Computed values

formula; space group; method; result
Cs9Au2; R-3; r²SCAN; "mass density 2.49 g/cc; cohesive energy of the solid 1.26 eV per atom; DOS(E_F) 1.135 per eV per atom"
Pa₃Co₂Ge₃; Cmcm; r²SCAN; "mass density 11.48 g/cc; cohesive energy of the solid 5.52 eV per atom"
CsLi₄BrCl₄; Amm2; r²SCAN; "mass density 2.62 g/cc; E_hull (compound itself excluded from the hull) 13 meV/atom; cohesive energy of the solid 3.40 eV per atom"
Mg₄NiGeH₄; P4̄2m; r2SCAN+rVV10; "mass density 2.94 g/cc; E_hull (compound itself excluded from the hull) 43 meV/atom; cohesive energy of the solid 2.83 eV per atom; DOS(E_F) 0.03 per eV per atom"